Computed values

crystal & symmetry & case & method & remark & isotropic ²⁷Al hyperfine coupling a [MHz] & axial ²⁷Al hyperfine coupling b (A∥ = a + 2b) [MHz] \\
\hline
alpha-alumina & R3̄c, No. 167 & carbon at the aluminum position adjacent to a hydrogen interstitial, charge -1, spin 1/2, about C1 symmetry, nucleus: Al with 6 O at 1.83 to 2.02 Å, 2.94 Å from the atom with the most spin & PBEsol on HSE06 geometries & this charge is never the stable one; the isotropic part lacks core polarization & 9.34 & 1.07 \\